Computed values

Formula & System & Functional & Remark & A$_{iso}$(¹⁷O) [MHz] & Principal ¹⁷O HFCC (smallest in magnitude) [MHz] & Principal ¹⁷O HFCC (middle in magnitude) [MHz] & ¹⁷O hyperfine tensor eigenvalue of greatest magnitude [MHz] \\
\hline
InGaZnO$_4$ (amorphous, quench rate = 3 K/ps) & O atom (neighbours Zn at 1.91 Å (which has 4 O), In at 2.07 Å (5 O), In at 2.07 Å (6 O); 2.41 Å from the defect) at interstitial H (charge 0; as H on metal; nearest metals Zn at 1.7 Å, Zn at 1.7 Å, Ga at 2.8 Å, In at 3.1 Å and In at 3.2 Å) & r²SCAN & a learned potential made the glass; the structure isn't a minimum in HSE06; this form is never the stable one in HSE06 & -33.7 & -5.4 & -5.8 & -89.8 \\